| Crystal | Case | Method | Remark | Result |
|---|---|---|---|---|
| amorphous oxide with a metal composition of In:Ga:Zn = 5:1:6 | O atom (bonded to 2 In and 1 Zn; to 1 In and 2 Zn without the defect; 2.61 Å from the defect) at interstitial H (charge -1; as H on metal; nearest metals Zn at 1.7 Å, Zn at 1.7 Å, Zn at 1.8 Å, In at 2.9 Å and Zn at 3.3 Å) | r²SCAN | not checked against measurements; a learned potential made the glass; usually not the lowest form at this charge; includes a lasting rearrangement of the glass; without the cell's charged background, about 0.2 eV higher per unit of positive charge; with the core hole its sign may differ | ΔEB(O 1s, initial state) with respect to the pristine-film O average -0.10 eV; initial-state ΔBE(O 1s) vs. the same atom without the defect -0.34 eV |
| β-Ga2O3 | Co_Ga center, charge -1, spin 3/2, on the Ga site with 6 O at a mean 2.00 Å, about Cs symmetry, nucleus: Ga with 4 O at 1.84 Å, 3.44 Å from the atom with the most spin, mean of 2 alike | HSE06 | - | ⁶⁹Ga nuclear quadrupole coupling eQV_zz/h -15.5 MHz; quadrupole asymmetry parameter 0.80; site spin magnetisation (Voronoi-cell integration) 0.002 electrons; p-orbital spin population in the atom's PAW sphere 0.001 electrons |
| (101) surface of α-cristobalite SiO2 with 4.9 Q³ silanols/nm² | band of the Hf-O stretch of OH bonded to Hf (one mode per cell) at the reacting site after the step Hf-O-H* + SiH3(NiPr2) → Hf-O-SiH3* + HNiPr2 (earlier: HfCl4 binds at O-H and loses Cl as HCl, then H2O replaces the grafted group's Cl with OH, releasing HCl (three times)), 1.6 nm² per periodic cell | rev-vdW-DF2 | such values missed their lab check in r2SCAN+rVV10; the product may have lower forms; less sure, as it couples to atoms that were held | harmonic wavenumber 534 1/cm |
| otherwise H-terminated Ge(110) | reaction SnCl4(g) → SnCl3* + Cl* (dissociative adsorption) at two bonded surface atoms (bare Ge and bare Ge), in-plane supercell area 1.36 nm² | r2SCAN+rVV10 | this method missed its lab check on barriers; no saddle was found | E_act, measured from the start of the reaction coordinate 0.00 eV |
| SiH3SiHSiH3* → SiH3SiH* + SiH3* step on ruthenium/silicon-terminated CsCl-type RuSi(110) | - | r2SCAN+rVV10//rev-vdW-DF2 | not checked against measurements; a bond is so stretched that an adsorbate may be little more than its pieces | reaction energy for separately adsorbed reactants and products -0.11 eV |
| gaseous AlH2I⁺ | doublet, cation of: dihydridoiodoaluminium | ωB97X-D3(BJ) | - | Hirshfeld partial charge on aluminum 0.67 e; charge on each hydrogen atom by Hirshfeld partitioning -0.08 e; Hirshfeld partial charge on iodine 0.50 e; net Hirshfeld spin population at the Al site 0.02; Hirshfeld spin density on each hydrogen atom 0.02; net Hirshfeld spin population at the I site 0.94 |
| interstitial carbon just below the silicon-terminated (112) surface of tetragonal WSi2 | C areal density 1.2 nm⁻², energetically preferred site between 2.15 and 4.3 Å deep | rev-vdW-DF2 | this method missed its lab check on pure metals; a host atom moved far off its site | carbon absorption energy from CH4 gas with release of 2 H2 to the gas phase (positive = endothermic) 4.10 eV; energy relative to adsorbed C 1.96 eV |
| monoclinic P21/c Hf0.5Zr0.5O2 with 3.12% cation-site Mg doping and 1.56% of O sites vacant for charge compensation | epitaxially strained to the (111) plane of the polar phase at +2% biaxial strain, in its own lowest-energy orientation, single Zr16Hf15MgO63 SQS | HSE06 on r2SCAN+rVV10 geometries | not checked against measurements | calculated energy band gap (counting any defect levels) 5.31 eV |
| the gas-phase reaction BMe2(NEt2) → BMe2(NHEt) + C2H4 | - | transition-state theory on ωB97M(2)//PBE0-D3(BJ) | not checked against measurements | log10 k_uni (s⁻¹) in the high-pressure limit at 200 °C -25.2; log10 k_uni (s⁻¹) in the high-pressure limit at 300 °C -18.4; log10 k_uni (s⁻¹) in the high-pressure limit at 400 °C -13.6 |
| monoclinic P21/c HfO2 with 6.25% cation-site Sc doping and 1.56% of O sites vacant for charge compensation | epitaxially strained to the (001) plane of the polar phase at -1% biaxial strain, in its own lowest-energy orientation, single Hf30Sc2O63 SQS | HSE06 on r2SCAN+rVV10 geometries | not checked against measurements | calculated energy band gap (counting any defect levels) 5.27 eV |
| amorphous Ga-Zn oxide (Ga:Zn = 1:5) | O atom (neighbours Ga at 1.83 Å (which has 3 O), Ga at 1.91 Å (4 O), Zn at 2.09 Å (5 O); 2.64 Å from the defect) at an O vacancy (charge +1; the missing O was bonded to 1 Ga and 2 Zn; nearest metals Ga at 1.8 Å, Zn at 1.8 Å, Zn at 1.8 Å, Zn at 3.1 Å and Zn at 3.4 Å) | LAK on r2SCAN geometries | not checked against measurements; a learned potential made the glass; this form is never the stable one in HSE06 | A_iso(¹⁷O) -61.6 MHz; ¹⁷O hyperfine principal value (smallest in magnitude) -49.3 MHz; intermediate-magnitude principal value of the ¹⁷O hyperfine tensor -49.4 MHz; ¹⁷O hyperfine coupling Azz (largest-magnitude principal value) -86.1 MHz |
| reaction CuO(dmap)* → CuO* + dmap* on Cu(111) | dmap: 1-dimethylamino-2-propoxide | rev-vdW-DF2 | this method missed its lab check | barrier height from the adsorbed reactant to the transition state 0.92 eV |
| OH⁻-induced splitting of In(OH)F(H2O)-OIn(OH)2(H2O) (In2O3 model cluster) at its In–O bond under aqueous conditions | 3 additional explicit water molecules, 1 M etchant, hydrolysis | ωB97M-V/C-PCM//B3LYP-D4 | this method missed its lab check; the change with temperature is unreliable; the metal has fewer neighbors than in many solids, so may react far more easily than its film; the metal may hold too few waters; ωB97M-V's barriers on metals are below measured ones; forms with a further bridge, which can be much lower, were left out | log10(k_Eyring/s⁻¹) per bond at 80 °C with 1 mol/L etchant 7.1 |
| polar Pca2₁ phase of HfO2 with 12.5 cat.% Y and compensating vacancies on 3.12% of O sites | (111) layer strained biaxially by +2%, random alloy modelled by a single Hf28Y4O62 SQS, no domain walls, long axis as 1 and polarization direction as 3, fluorite taken as the nonpolar reference | r²SCAN | not checked against measurements; functionals disagree widely | piezoelectric tensor component e33 -1.55 C m⁻² |
| clean CoSi2(111) surface with Si–Co–Si trilayer termination | C atom (bonded to 2 F, and to Si and Co of the surface) of intact adsorbed CF2, surface concentration Γ = 0.91 nm⁻² | r2SCAN on r2SCAN+rVV10 geometries | at best metastable, as a reacted form is lower | Bader charge on C in the ground state 0.56 e; atoms-in-molecules (AIM) charge on C with the core vacancy present and its charge counted 0.02 e; change in adsorbate Bader electron population from the ground state to the core-hole state (overestimates electron transfer) 0.95 |
| gas-phase reaction cyclo[C(CO)CHCHCHCH] → cyclo[CCHCHCHCH] + CO | - | a collision-limit estimate on r2SCAN-D4//PBE0-D3(BJ) with Lindemann falloff | not checked against measurements | log k upper limit (base 10, k in s⁻¹) at 300 °C and 100 Pa N2 -12.2 |